DFT results

formula; symmetry; case; functional; remark; ε(+1/0) − E_VBM,bulk at the core [eV]; ε(0/-1) − E_VBM,bulk at the core [eV]; charge transition level ε(+1/0) in the bulk, relative to the VBM [eV]; charge transition level ε(0/-1) in the bulk, relative to the VBM [eV]
cubic silicon (Si); No. 227; Au on an interstitial site at the Shockley partial with a 30° angle between Burgers vector and dislocation line, Burgers vector 1/6⟨112⟩, line along ⟨110⟩, glide plane (111), core structure: glide set, with its core atoms paired along the line, one defect per 15.4 Å of line; r2SCAN; not checked against measurements; 0.31; 0.61; 0.68; 0.70